First-principles data

r2SCAN+rVV10 predicts that amorphous Ga–Ge–Se (11 at.% Ga, 40 at.% Ge and 49 at.% Se) (remark: a learned potential made the glass; its conductivities tend to be high) has a Cahill-Pohl minimum thermal conductivity at 300 K of 0.40 W/(m K), a Cahill-Pohl minimum thermal conductivity at high temperature of 0.41 W/(m K), a longitudinal speed of sound of 3.05 km/s and a transverse speed of sound of 1.69 km/s.